Calculated properties

When antimony at the tellurium position (site 7 of 8) in ordered HgS<sub>0.1</sub>Se<sub>0.1</sub>Te<sub>0.8</sub> in P1 (1 in 16) is calculated with LDA (remark: doubtful: it includes the strain energy of another functional's geometry), the substitution energy is 0.7 eV.